Simulation summary

When a shorted MFM stack of RuAl(110)/o-Hf0.5Zr0.5O2(001) (Pca21)/RuAl(110) (thickness 8 cation planes, ordered alloy, CsCl-structured RuAl at the film's in-plane lattice, abrupt single-domain model, polarization from the cubic fluorite reference, 1/2 O per outermost cation added at the top interface, P pointing down, away from the top interface) is calculated with LDA on r2SCAN+rVV10 geometries (remark: not checked against measurements), the out-of-plane electric field in the film (negative if it opposes the polarization) is 0.2 MV/cm.
We ran harmonic transition-state theory on rev-vdW-DF2 on NH2* → NH* + H* on Ru(10-15) precovered with 8.9 × 10¹⁴ NH cm⁻² (slab cell with a surface area of 1.35 nm²) (remark: this method missed its lab check on clean surfaces' barriers; the layer rearranges into a higher form than its reference, and a lower one may exist) and found that its log10 of the backward rate constant in s⁻¹ (300 °C, per site at unit coverages) is 4.8.